Computed values

* InSr5 (space group Cmcm), (010) surface: r²SCAN (remark: on (010), with the saddle 1.28 eV below the gas) ΔE‡_diss from N2(g) (r²SCAN) 0.00 eV